{"formula": "Y2CrSbO7", "sg": "#74", "case": "(001) slab", "xc": "r2SCAN", "surface energy [J/m²]": 1.67}
{"formula": "Li4IrO5", "sg": "#87", "xc": "r2SCAN", "largest atomic moment [μB]": 1.01, "magnetisation [T]": 0.00, "lead of parallel spins over the best other order [meV per magnetic atom]": -122}